Calculated properties

Calculations on ZrGaAl (Pnma) with DFT (r2SCAN) yield a colour CIELAB (L*) of 77, a colour CIELAB (a*) of 1, a colour CIELAB (b*) of 0.00 and a colour CIELAB (C*) of 1.